First-principles data

Pd6AuIn5 (Immm)
functional: PET-MAD-S 1.6 (machine-learned potential)
lowest zone-centre optic mode frequency (negative when imaginary): 34.68 cm-1

BiSbTe3 (C2/m)
functional: PBEsol
near-Fermi-level density of states (DOS, window half-width ≈ 0.4 eV): 0.280 states/eV per atom

Cd2HgTe3 (P-4m2)
functional: r2SCAN
lattice constant a: 4.645 Å
c: 19.65 Å

TaTiSi2 (R-3m), (11-20) surface, 3.6 Å film
functional: BLYP
remark: doubtful: it includes the strain energy of another functional's geometry
surface energy γ: 1.32 J/m2

Hg3SeTe2 (P3m1)
functional: HISS
calculated HOMO-LUMO gap: 0.000 eV

LiO9Ru2Sr3 (P-3), V_Ru^× defect, 45 atoms per supercell, pure elements as reference
functional: r2SCAN
E_form: 8.22 eV

Cs2F4H2Si (010) surface (C2/m), 11.8 Å thick film
functional: optB88-vdW
ionization potential: 5.92 eV

Sc3PdGa5 (P-62m)
functional: PET-MAD-S 1.6 (machine-learned potential)
elastic stiffness c44: 72.24 GPa
isotropic Poisson ratio (VRH): 0.238

CaGa4O8Sr (Imm2), O_i^× defect, 28 atoms per supercell, pure elements as reference
functional: PBEsol
E_form: 1.04 eV

Ca3InO (11-20) surface (P63/mmc), 13.7 Å thick film
functional: HISS
near-Fermi-level density of states (DOS, window half-width ≈ 0.2 eV): 0.491 states/eV per atom

rhombohedral BiAlO3 (R3c), Ga substituting for Al, 1 in 8
functional: r2SCAN
lattice constant a: 5.393 Å
c: 13.40 Å
average distance from the dopant site to its 6 nearest neighbors: 1.982 Å
change in average atomic volume: 1.107 %

AgAuSb (110) surface (F-43m), 18.2 Å thick film
functional: r2SCAN
near-Fermi-level density of states (DOS, window half-width ≈ 0.2 eV): 0.383 states/eV per atom

PtPb2 (I4/mcm), Bi substituting for Pb, 1 in 16
functional: r2SCAN
near-Fermi-level density of states (DOS, window half-width ≈ 0.4 eV): 0.461 states/eV per atom

GaY3Zn2 (P4/mmm)
functional: rev-vdW-DF2+U
near-Fermi-level density of states (DOS, window half-width ≈ 0.4 eV): 0.818 states/eV per atom

CuAlSe2 (P42/m)
functional: r2SCAN
lattice constant a: 5.856 Å
c: 6.155 Å
density: 3.910 g/cc
mean nearest-neighbour distance: 2.306 Å
shortest nearest-neighbor distance: 2.268 Å
experimental value: CuAlSe2 (chalcopyrite, I-42d): density = 4.7 g/cm³

Pb7S3SeTe3 (Cm), V_Te^× defect (site 1 of 3), 42 atoms per supercell, pure elements as reference
functional: LDA
remark: doubtful: it includes the strain energy of another functional's geometry
E_form: 2.27 eV

Ca2Ge4Pd3Rh (P-4m2), V_Ca^× defect, 40-atom simulation cell
functional: r2SCAN
average outward displacement of the defect's nearest neighbors: -0.017 Å
largest atomic shift in the host crystal: 0.107 Å

F2O3Sr4 (110) surface (C2/m), 10.2 Å thick film
functional: EV93
calculated Eg^dir: 1.461 eV

Al2Co5Ir (Amm2), V_Co^× defect (site 2 of 3), 32-atom simulation cell
functional: PBEsol
near-Fermi-level density of states (DOS, window half-width ≈ 0.4 eV): 1.266 states/eV per atom
spin polarization ratio near the Fermi energy: -57.33 %
total spin magnetic moment of the cell: 26.61 μB
highest spin moment of any atom: 1.497 μB

NiAs-type palladium monotelluride
functional: SOGGA
near-Fermi-level density of states (DOS, window half-width ≈ 0.2 eV): 0.498 states/eV per atom
Fermi velocity averaged over the Fermi surface: 5.968 10⁵ m/s

In2SeTe (R-3m)
functional: GAM
cell volume per atom: 31.7 A^3/atom

AlO6RuSr (P312)
functional: MACE-MPA-0 (machine-learned potential)
incompressibility: 85 GPa

Pd6Pt2In (Immm)
functional: r2SCAN
cell volume per atom: 15.4 A^3/atom

Co5Te6, thin (10-11)-oriented layer, thickness ≈ 11 Å, S substituted for the outermost Te
functional: PBEsol
E_vac − EF: 4.88 eV

AuCuSn2 (P1), Cu_i^× defect, 24-atom simulation cell
functional: r2SCAN
near-Fermi-level density of states (DOS, window half-width ≈ 0.4 eV): 0.351 states/eV per atom

Ga8P5Sb3 (R3), neutral P-on-Ga antisite (next to 2 P and 2 Sb), 32-atom cell
functional: r2SCAN
average outward displacement of the defect's nearest neighbors: -0.048 Å
largest atomic shift in the host crystal: 0.376 Å

GeLa3N (C2/m), V_La^× defect (13-fold site), 30 atoms per supercell, pure elements as reference
functional: PET-MAD-S 1.6 (machine-learned potential)
E_form: 1.17 eV

antimony oxysulfide (100) surface (Cmc21), 7.7 Å thick film
functional: HISS+SOC
remark: doubtful: the cells may differ in a second way, such as a distortion that only some of them made, so their differences needn't come from the stated change
calculated energy gap: 2.35 eV

delta-AuSn, Pt_Au defect, 1 of 16 replaced
functional: PBEsol
energy of substitution: -0.68 eV

Nb2AlC MAX phase (P63/mmc), Ag substituting for Al, 1 in 8
functional: r2SCAN
lattice constant a: 3.111 Å
c: 14.02 Å
average distance from the dopant site to its 12 nearest neighbors: 3.014 Å
change in average atomic volume: 0.859 %

SSe3W2 (Pmm2)
functional: HSE06+D3(BJ)
calculated widest band gap in the vicinity of the Fermi level: 1.343 eV
calculated HOMO-LUMO gap: 1.343 eV

Cd2Mg3O8Zn3 (Pm), In_Zn defect (site 3 of 3), 1 of 6 replaced
functional: LDA
remark: doubtful: it includes the strain energy of another functional's geometry
energy of substitution: 0.28 eV